First-principles data

Ta3Ti (Amm2) | r2SCAN meta-GGA | heat of formation 0.0 eV per atom